Computed values

amorphous HfO2 with 6.7 OH groups/nm², Ta atom (in C12H29N3Ta; bonded to 3 N, and to 2 O of the surface) of the adsorbed product of the step O-H* + Ta(NtBu)(NEt2)3 → O-Ta(NtBu)(NEt2)2* + HNEt2, coverage 0.84 per nm²
functional: r²SCAN on r²SCAN+rVV10 geometries
remark: one small patch, and a learned potential made the glass; the product may have lower forms
ground-state Bader charge of Ta: 2.53 e
atoms-in-molecules (AIM) charge on Ta with the core vacancy present and its charge counted: 2.34 e
increase in the adsorbate's Bader electron population with the core hole (an overestimate of the charge transfer): 0.25